Computed values

TiV2W [Fm-3m] by DFT (r2SCAN) -> electrons per atom (filled shells, Ti 3d) 2.9, band centre from the Fermi level (filled shells, Ti 3d) -1.69 eV, electrons per atom (filled shells, V 3d) 3.9, band centre from the Fermi level (filled shells, V 3d) -1.54 eV, electrons per atom (filled shells, W 5d) 5.2, band centre from the Fermi level (filled shells, W 5d) -2.05 eV
Au2SbP2 [C2/m] by DFT (r2SCAN) -> electrons per atom (filled shells, Au 5d) 9.6, band centre from the Fermi level (filled shells, Au 5d) -4.40 eV, electrons per atom (filled shells, Sb 5s) 1.8, band centre from the Fermi level (filled shells, Sb 5s) -9.27 eV, electrons per atom (filled shells, Sb 5p) 3.0, band centre from the Fermi level (filled shells, Sb 5p) -3.93 eV
IrTi2S6 [C2/m] by r2SCAN+rVV10 -> electrons per atom (filled shells, Ti 3d) 2.7, band centre from the Fermi level (filled shells, Ti 3d) -3.02 eV, electrons per atom (filled shells, Ir 5d) 7.4, band centre from the Fermi level (filled shells, Ir 5d) -3.31 eV, electrons per atom (filled shells, S 3p) 4.4, band centre from the Fermi level (filled shells, S 3p) -3.04 eV
In4Au3AgLa2 [P-4m2] by DFT (r2SCAN) -> electrons per atom (filled shells, Au 5d) 9.6, band centre from the Fermi level (filled shells, Au 5d) -4.89 eV, electrons per atom (filled shells, In 5s) 1.2, band centre from the Fermi level (filled shells, In 5s) -5.78 eV, electrons per atom (filled shells, In 5p) 2.3, band centre from the Fermi level (filled shells, In 5p) -2.68 eV
Pd4RhFe3 [Pmma] by DFT (r2SCAN) -> electrons per atom (filled shells, Fe 3d) 6.5, band centre from the Fermi level (filled shells, Fe 3d) -3.31 eV, electrons per atom (filled shells, Rh 4d) 8.4, band centre from the Fermi level (filled shells, Rh 4d) -2.55 eV, electrons per atom (filled shells, Pd 4d) 9.3, band centre from the Fermi level (filled shells, Pd 4d) -3.34 eV
ZnAg2SrF6 [P2_1/c] by DFT (r2SCAN) -> electrons per atom (filled shells, Ag 4d) 10, band centre from the valence band top (filled shells, Ag 4d) -0.78 eV, electrons per atom (filled shells, Zn 3d) 10, band centre from the valence band top (filled shells, Zn 3d) -3.74 eV, electrons per atom (filled shells, F 2p) 5.8, band centre from the valence band top (filled shells, F 2p) -3.49 eV
CuIrZrSc [F-43m] by DFT (r2SCAN) -> electrons per atom (filled shells, Sc 3d) 1.9, band centre from the Fermi level (filled shells, Sc 3d) -2.62 eV, electrons per atom (filled shells, Zr 4d) 3.1, band centre from the Fermi level (filled shells, Zr 4d) -2.73 eV, electrons per atom (filled shells, Ir 5d) 8.0, band centre from the Fermi level (filled shells, Ir 5d) -3.27 eV
Al3CuPd12 [P4/mmm] by DFT (r2SCAN) -> electrons per atom (filled shells, Pd 4d) 9.3, band centre from the Fermi level (filled shells, Pd 4d) -2.83 eV, electrons per atom (filled shells, Cu 3d) 9.7, band centre from the Fermi level (filled shells, Cu 3d) -2.28 eV, electrons per atom (filled shells, Al 3p) 1.9, band centre from the Fermi level (filled shells, Al 3p) -3.95 eV
RhPb2F7 [P2_1/c] by DFT (r2SCAN) -> electrons per atom (filled shells, Pb 6s) 1.9, band centre from the valence band top (filled shells, Pb 6s) -5.61 eV, electrons per atom (filled shells, Pb 6p) 0.6, band centre from the valence band top (filled shells, Pb 6p) -4.70 eV, electrons per atom (filled shells, Rh 4d) 7.1, band centre from the valence band top (filled shells, Rh 4d) -1.88 eV
InRuSc4 [C2/c] by DFT (r2SCAN) -> electrons per atom (filled shells, In 5p) 2.9, band centre from the Fermi level (filled shells, In 5p) -1.85 eV
IrMg2BiO8 [Cmmm] by DFT (r2SCAN) -> electrons per atom (filled shells, O 2p) 5.0, band centre from the Fermi level (filled shells, O 2p) -2.87 eV
Ga2Cs4Se5 [P-1] by r2SCAN+rVV10 -> electrons per atom (filled shells, Cs 5p) 6.0, band centre from the valence band top (filled shells, Cs 5p) -8.06 eV, electrons per atom (filled shells, Ga 4s) 1.0, band centre from the valence band top (filled shells, Ga 4s) -6.56 eV, electrons per atom (filled shells, Ga 4p) 1.8, electrons per atom (filled shells, Se 4p) 4.9
RhNiNb6 [Pm-3] by DFT (r2SCAN) -> electrons per atom (filled shells, Nb 4d) 4.2, band centre from the Fermi level (filled shells, Nb 4d) -2.22 eV, electrons per atom (filled shells, Ni 3d) 8.7, band centre from the Fermi level (filled shells, Ni 3d) -2.10 eV, electrons per atom (filled shells, Rh 4d) 8.1, band centre from the Fermi level (filled shells, Rh 4d) -3.32 eV
In4Rh2Y3 [P-6] by DFT (r2SCAN) -> electrons per atom (filled shells, Y 4d) 2.0, band centre from the Fermi level (filled shells, Y 4d) -2.16 eV, electrons per atom (filled shells, Rh 4d) 8.4, band centre from the Fermi level (filled shells, Rh 4d) -2.23 eV, electrons per atom (filled shells, In 5s) 1.1, band centre from the Fermi level (filled shells, In 5s) -5.87 eV
Bi3AgZr5 [P6_3/mcm] by DFT (r2SCAN) -> electrons per atom (filled shells, Zr 4d) 3.3, band centre from the Fermi level (filled shells, Zr 4d) -1.89 eV, electrons per atom (filled shells, Ag 4d) 9.7, band centre from the Fermi level (filled shells, Ag 4d) -5.48 eV, electrons per atom (filled shells, Bi 6s) 1.6, band centre from the Fermi level (filled shells, Bi 6s) -11.84 eV
NiMn3Cr2(PO4)6 [P1] by r2SCAN+U -> electrons per atom (filled shells, Ni 3d) 8.2, band centre from the valence band top (filled shells, Ni 3d) -2.67 eV, electrons per atom (filled shells, Mn 3d) 4.8, band centre from the valence band top (filled shells, Mn 3d) -4.40 eV, electrons per atom (filled shells, Cr 3d) 4.0, band centre from the valence band top (filled shells, Cr 3d) -3.46 eV
Pd2ScY3 [Immm] by DFT (r2SCAN) -> electrons per atom (filled shells, Y 4d) 2.0, band centre from the Fermi level (filled shells, Y 4d) -1.61 eV, electrons per atom (filled shells, Sc 3d) 1.7, band centre from the Fermi level (filled shells, Sc 3d) -1.68 eV, electrons per atom (filled shells, Pd 4d) 9.3, band centre from the Fermi level (filled shells, Pd 4d) -3.55 eV
Ni4SrAs2 [Cmmm] by DFT (r2SCAN) -> electrons per atom (filled shells, Ni 3d) 8.9, band centre from the Fermi level (filled shells, Ni 3d) -1.82 eV, electrons per atom (filled shells, As 4s) 1.7, band centre from the Fermi level (filled shells, As 4s) -11.87 eV, electrons per atom (filled shells, As 4p) 4.1, band centre from the Fermi level (filled shells, As 4p) -4.11 eV
InAuPtBa [R3m] by DFT (r2SCAN) -> electrons per atom (filled shells, In 5s) 1.4, band centre from the Fermi level (filled shells, In 5s) -6.07 eV, electrons per atom (filled shells, In 5p) 2.4, band centre from the Fermi level (filled shells, In 5p) -3.19 eV
Ti3CO [C2/c] by DFT (r2SCAN) -> electrons per atom (filled shells, Ti 3d) 2.8, band centre from the Fermi level (filled shells, Ti 3d) -2.50 eV, electrons per atom (filled shells, C 2p) 3.4, band centre from the Fermi level (filled shells, C 2p) -4.02 eV, electrons per atom (filled shells, O 2p) 5.0, band centre from the Fermi level (filled shells, O 2p) -7.34 eV
CuY4Se3 [Cmmm] by DFT (r2SCAN) -> electrons per atom (filled shells, Y 4d) 2.2, band centre from the Fermi level (filled shells, Y 4d) -2.77 eV, electrons per atom (filled shells, Cu 3d) 9.6, band centre from the Fermi level (filled shells, Cu 3d) -3.28 eV, electrons per atom (filled shells, Se 4p) 4.6, band centre from the Fermi level (filled shells, Se 4p) -4.70 eV
hungchaoite (MgB4O5(OH)4·7H2O) by r2SCAN+rVV10 -> electrons per atom (filled shells, H 1s) 0.4, band centre from the valence band top (filled shells, H 1s) -6.41 eV, electrons per atom (filled shells, B 2p) 1.1, band centre from the valence band top (filled shells, B 2p) -4.85 eV, electrons per atom (filled shells, O 2p) 5.0, band centre from the valence band top (filled shells, O 2p) -3.18 eV
TiGeO4 [I-4m2] by DFT (r2SCAN) -> electrons per atom (filled shells, Ti 3d) 1.9, band centre from the valence band top (filled shells, Ti 3d) -3.16 eV, electrons per atom (filled shells, Ge 4s) 0.6, band centre from the valence band top (filled shells, Ge 4s) -7.31 eV, electrons per atom (filled shells, Ge 4p) 0.9, band centre from the valence band top (filled shells, Ge 4p) -4.52 eV
La2CdIrO6 [P21/c] by DFT (r2SCAN) -> electrons per atom (filled shells, Ir 5d) 6.7, band centre from the valence band top (filled shells, Ir 5d) -3.35 eV, electrons per atom (filled shells, O 2p) 4.9, band centre from the valence band top (filled shells, O 2p) -3.65 eV